r2SCAN run on P substituting for Ni at the Σ3 (112)[1-10] symmetric tilt grain boundary in CsCl-type NiAl, 1.24 solute atoms per nm² (remark: not checked against measurements) finished: segregation energy from the same sort of site in bulk NiAl (negative if bound) (most stable site) = -0.80 eV